First-principles data

## NbBa2OS3 [Immm]
r2SCAN meta-GGA results
magnetic moment: 0.00 μB per atom

## Pd2ZnAl6 [C2/m]
r2SCAN meta-GGA results
interband ε2 (3 eV): 14
interband ε2 (5 eV): 6.7